DFT results

Formula; Space group; Case; Method; Remark; Result
GaIn3SSe3; P3m1, trigonal; substitutional Ge impurity at the In site (Ge_In) (site 2 of 3), 1 in every 12 substituted; PBE+D3(BJ); -; "a 3.919 Å; unit-cell parameter c 16.20 Å; ⟨dNN⟩ (dopant site, 4-fold coordination) 2.593 Å; lattice volume change on a per-atom basis -0.443 %"
CNNbW; P3m1, trigonal; substitutional Mo impurity at the W site (Mo_W), 1 in every 9 substituted; r2SCAN meta-GGA; doubtful: it includes the strain energy of another functional's geometry; energy of substitution -0.22 eV